## SiO₂ on the (0001) and (000-1) surfaces of 4H-SiC, O atom (bonded to 1 Si at 1.53 Å; 0.0 Å from the defect's centre; 3.4 Å into the amorphous SiO2 from the interface at the Si face (0001) of 4H-SiC) at an O dangling bond (backed by one Si) (charge -1; 3.4 Å into the amorphous SiO2 from the interface at the Si face (0001) of 4H-SiC) in a stack
PBEsol ΔSCF on HSE06 geometries results
remark: atoms' shifts narrowly missed their lab check; one small model of the interface
O 1s CLS vs. the same atom with the defect absent: -4.54 eV
initial-state part of the defect-induced O 1s BE shift (same atom, with vs. without the defect): -3.68 eV
final-state component of the O 1s CLS vs. the same atom in the defect-free cell: -0.86 eV

## a-Ga-Zn-O (cation ratio Ga:Zn = 1:5), O atom (neighbours Zn at 1.83 Å (which has 3 O), Zn at 1.89 Å (5 O), Zn at 1.94 Å (4 O); 3.22 Å from the defect) at an O vacancy (charge +2; the missing O was bonded to 4 Zn; nearest metals Zn at 2.3 Å, Zn at 2.7 Å, Zn at 2.8 Å, Zn at 3.4 Å and Zn at 3.7 Å)
r2SCAN ΔSCF results
remark: not checked against measurements; a learned potential made the glass; without the cell's charged background, about 0.2 eV higher per unit of positive charge
O 1s chemical shift in binding energy, referenced to the average of all O sites in the defect-free film: -0.85 eV